* α-quartz silicon dioxide, (B_Si + As_Si) complex, charge -1, spin 1/2, about C1 symmetry, nucleus: As with 4 O at 1.75 to 1.89 Å, part of the defect and with the most spin: r2SCAN on HSE06 geometries (remark: this charge is never the stable one; the isotropic part lacks core polarization; in a test radical the isotropic part was over 25% off the all-electron value) A_iso(⁷⁵As) 3561 MHz, ⁷⁵As anisotropic HFCC (A∥ − A_iso)/2 76.4 MHz
* wurtzite AlN in P63mc, interstitial Al, charge +1, Cs symmetry: PBEsol at r2SCAN's lattice Al–N bond length (shortest at the defect, 72-site supercell) 1.843 Å
* N in place of one Mo atom 2.3 Å below the stepped Mo(321) surface, N relaxes off the site: rev-vdW-DF2 (remark: a host atom moved far off its site) height h of N above the top atoms of the bare surface -3.31 Å, displacement Δr of N from its nominal lattice site 1.18 Å, nearest-neighbor N–Mo distance 2.05 Å, net charge on nitrogen (Bader partitioning) -1.38 e, maximum host-atom displacement Δr_max 1.48 Å
* a shorted capacitor of tetragonal (P4mm) BaTiO3 (001) between Pd(001) electrodes, 16 cation planes thick, ending in TiO2 below and BaO above, fcc Pd strained to fit the film, abrupt single-domain model, polarized toward the top interface, reached by spontaneous reversal from the opposite polarity, planes counted from the interface that the polarization points away from: r2SCAN+rVV10 (remark: not checked against measurements) LDOS at E_F (cation plane 1) 0.097 per eV per cation, LDOS at E_F (cation plane 2) 0.010 per eV per cation, LDOS at E_F (cation plane 3) 0.0055 per eV per cation, LDOS at E_F (cation plane 4) 0.00022 per eV per cation, LDOS at E_F (cation plane 5) 0.00018 per eV per cation, LDOS at E_F (cation plane 6) 3.7e-06 per eV per cation
* negative-ion formation pathway Sr(O₂CH) + e⁻ → O₂CH⁻ + Sr in the gas phase: PBE0-D3(BJ)//ωB97X-D3(BJ) (remark: not checked against measurements) thermochemical onset at 0 K 1.34 eV
* low-density non-crystalline InGaZnO₄ (mass density 4.75 g/cm³), Zn atom (bonded to 4 O at 1.89 to 2.11 Å), undefected host, quenched structure no. 4: DFT (r2SCAN) (remark: such values missed their lab check; a learned potential made the glass) C_Q (e²qQ/h) of ⁶⁷Zn -31.1 MHz, EFG asymmetry parameter η 0.73
* the gas-phase dissociation TiCp(OH) → TiCp + OH: CCSD(T)//ωB97X-D3(BJ) (remark: not checked against measurements; a ground state's spin is unsure) BDE(0 K) 5.62 eV
* Hf₀.₅Zr₀.₅O₂ in the tetragonal P42/nmc phase with 12.5% indium and 12.5% tantalum substitution on the cation sublattice, no applied stress, one SQS realization with cell contents Hf₁₂Zr₁₂In₄Ta₄O₆₄: DFT (PBEsol) (remark: not checked against measurements; the tetragonal cell is distorted, and is tetragonal only on average) ⟨ε_∞⟩ 5.38
* TiN(111), with a full layer of F in the places of the next N, reaction F* + SiMe3(NMe2) → NMe2* + SiMe3F (SiMe3(NMe2) = (dimethylamino)trimethylsilane), 0.93 nm² cell: r2SCAN+rVV10 (remark: this method missed its lab check on barriers; a higher saddle may lie on the way; a structure isn't fully relaxed) activation energy E_a referenced to the adsorbed state 2.80 eV, transition-state level, with the zero of energy at the separated reactants 2.29 eV
* GaN, layered hexagonal, buckling suppressed by constraint, cation-site dopants Zn (25%) and Nb (12.5%), no applied stress, one SQS realization with cell contents Ga₃₀Zn₁₂Nb₆N₄₈: DFT (PBEsol) (remark: the same calculation in HSE06 missed its lab check) calculated band gap (counting any defect levels) 1.08 eV
* a C dangling bond (backed by three Si) with B in place of the C near the interface of SiO2 on the polar faces of 4H-SiC, 0.9 Å into the 4H-SiC from interface 2, the C face, (000-1), of 4H-SiC against SiO2: hybrid DFT (HSE06) (remark: one site in one model; one charge is only metastable; this method missed its lab check) (-1/-2) charge transition level above the VBM of 4H-SiC 3.82 eV
* an isolated pair of neutral Mo and Ag atoms, lowest electronic state found, spin-unrestricted: scalar-relativistic Hartree-Fock (remark: unlike r2SCAN's) number of unpaired electrons (n_α − n_β) at r = 0.35 Å 5, number of unpaired electrons (n_α − n_β) at r = 0.45 Å 7, number of unpaired electrons (n_α − n_β) at r = 0.6 Å 5, number of unpaired electrons (n_α − n_β) at r = 0.7 Å 5, number of unpaired electrons (n_α − n_β) at r = 0.9 Å 5
* alpha-Al2O3 in R-3c, interstitial Ta: DD-RSH-CAM (remark: a lower state may be missing; spin-orbit coupling matters here, and is left out; less sure for a partly filled d or f shell; the host's gap may be too wide; this method missed its lab check) charge-state transition level (3+/+) referenced to the VBM 6.59 eV, charge-state transition level (3+/+) under the CBM 3.39 eV, charge-state transition level (+/2-) referenced to the VBM 8.44 eV, charge-state transition level (+/2-) under the CBM 1.54 eV, charge-state transition level (2-/3-) referenced to the VBM 8.93 eV, charge-state transition level (2-/3-) under the CBM 1.05 eV
* one Ne atom on free-standing monolayer h-BN with a six-atom hole (one ring) whose 6 rim atoms each carry one H, at the vdW adsorption minimum: r2SCAN+rVV10 d_⊥ from the sheet midplane 2.20 Å, radial distance from the surface normal through the defect centre 0.11 Å, AIM atomic charge q(Ne) -0.01 e, shortest distance between the guest Ne and the H atoms of the sheet 2.84 Å, maximum atomic displacement in the sheet 0.17 Å, M_tot (spin) 0.00 Bohr magnetons
* the reaction Ru(C6H6)(chd)* + O* → Ru(cyclo[CH2CHCHCHCHCH])(C6H6)* + OH* on Ru(0001), chd: 1,3-cyclohexadiene: r2SCAN+rVV10//rev-vdW-DF2 (remark: the same calculation in rev-vdW-DF2 missed its lab check) activation barrier with respect to the separately adsorbed reactants 2.27 eV
* mono-H-terminated Si(100)-(2×1) (one H bonded to each dimer atom), etch step H(g) → H (on the site's own Si), with the surface's Ge-Si parted (the first reaction of H• near the Si-Si dimer bond of (*Ge)2(*SiH)SiH; Ge in place of two of the site's Si neighbours), A = 1.18 nm² per surface cell: HSE06-D3(BJ)//r2SCAN+rVV10 with a ωB97M-V cluster correction (remark: not checked against measurements) reaction energy relative to the separated reactants -1.18 eV